## Ga2InLuO6 in P31m
DD-r2SCANH with spin-orbit coupling results
theoretical band gap: 4.9 eV

## La2CaGeCl4 in P-3m1
r2SCAN+rVV10 results
theoretical band gap: 0.6 eV

## Rb3BP2 in Immm
hybrid DFT (HSE06) results
theoretical band gap: 2.2 eV

## Li3NaCsCl5 in Pm
hybrid DFT (HSE06) results
theoretical band gap: 6.5 eV

## MgRbHF2 in Pmma
r2SCAN+rVV10 results
theoretical band gap: 5.1 eV

## TiBeCs2O4 in Imm2
DFT (r2SCAN) results
theoretical band gap: 4.5 eV

## CsSn2I4Br in I4/mcm
hybrid DFT (HSE06) results
theoretical band gap: 2.5 eV

## HgCsCl3 in P3_221
hybrid DFT (HSE06) results
theoretical band gap: 2.2 eV

## ScSBr in P4_2/mmc
hybrid DFT (HSE06) results
theoretical band gap: 2.4 eV

## AgRbCs2Te2 in Cmcm
hybrid DFT (HSE06) results
theoretical band gap: 1.8 eV

## pyrochlore Ti2La2O7
hybrid DFT (HSE06) results
theoretical band gap: 4.4 eV
observed: Ti2La2O7 (P21): optical gap 4.0 eV

## perovskite TaThN3
hybrid DFT (HSE06) results
theoretical band gap: 0.9 eV

## SrBe2Br6 in C2/m
hybrid DFT (HSE06) results
theoretical band gap: 5.2 eV

## Cs3Na2TaO5 in C2/c
hybrid DFT (HSE06) results
theoretical band gap: 4.2 eV

## LuCuS2 in P21/c
DD-r2SCANH with spin-orbit coupling results
theoretical band gap: 2.4 eV

## Ga3MgLiAs4 in P6_3mc
HSE06+D3 results
theoretical band gap: 1.4 eV

## TlRbI6 in Pmn2_1
hybrid DFT (HSE06) results
theoretical band gap: 2.3 eV

## GaIn2PS2 in P3m1
r2SCAN+rVV10 results
theoretical band gap: 1.0 eV

## CsSb4F13 in C2
DFT (r2SCAN) results
theoretical band gap: 5.2 eV

## CdLi2Se2 in P3m1
hybrid DFT (HSE06) results
theoretical band gap: 2.1 eV

## Ba2Mg3MnSb4 in P3m1
r2SCAN+rVV10 results
theoretical band gap: 0.9 eV

## In2LiSbO6 in Pmn2_1
DD-r2SCANH with spin-orbit coupling results
theoretical band gap: 4.8 eV

## L21 GaTaRu2
DFT (r2SCAN) results
theoretical band gap: 0.0 eV

## ZrYB4 in P6/mmm
DFT (r2SCAN) results
theoretical band gap: 0.0 eV